When an O atom (bonded to 2 In and 1 Ga at 1.83 to 2.18 Å) in low-density amorphous InGaZnO₄ (5.24 g/cm³) (quenched, defect-free, sample ID 4) is calculated with LAK on r²SCAN geometries (remark: such values missed their lab check; a learned potential made the glass), the ¹⁷O quadrupole coupling C_Q (eQV_zz/h) is 4.81 MHz.